compound; space group; case; functional; remark; PL band width W(0 K) for electron capture by the -1 state [eV]
monoclinic HfO2; P21/c, #14; hafnium-site strontium (SrHf), net spin 1 μB at charge -1 and 0 μB at charge -2; HISS; "one charge is never the lowest (negative U); such values missed their lab check"; 0.65